Computed values

amorphous Ga-Zn mixed oxide with a molar Ga-to-Zn ratio of 1:5, Zn atom (bonded to 4 O at 1.90 to 2.07 Å) (the lower in coupling of 2 such), non-defective cell, melt-quench realization 5; r²SCAN with semicore states (remark: such values missed their lab check; a learned potential made the glass); ⁶⁷Zn quadrupolar coupling constant C_Q: 22.8 MHz
amorphous In-Zn mixed oxide with a molar In-to-Zn ratio of 1:5, Zn atom (bonded to 4 O; 3.52 Å from the defect) at interstitial H (charge -1; as H on metal; nearest metals In at 1.8 Å, Zn at 2.7 Å, In at 2.8 Å, Zn at 2.9 Å and Zn at 2.9 Å); HSE06 on r²SCAN geometries (remark: such values missed their lab check; a learned potential made the glass; usually not the lowest form at this charge; includes a lasting rearrangement of the glass); ⁶⁷Zn quadrupolar coupling constant C_Q: 14.2 MHz